{"compound": "single F-for-O substitution in an amorphous InGaZnO4 model obtained by cooling at 3 K ps⁻¹", "system": "at an O site originally bonded to Ga at 1.85 Å, Zn at 1.97 Å, Zn at 2.14 Å, In at 2.21 Å", "method": "DFT (r2SCAN)", "remark": "a learned potential made the glass; not checked against measurements; one site in one model", "reaction energy of filling the O vacancy (negative if favourable) (from ½F2, charge 0 when empty and +1 when filled, Fermi level at the conduction band minimum) [eV]": -4.71, "reaction energy of filling the O vacancy (negative if favourable) (from ½F2, charge +2 when empty and +1 when filled, Fermi level at the conduction band minimum) [eV]": -4.64}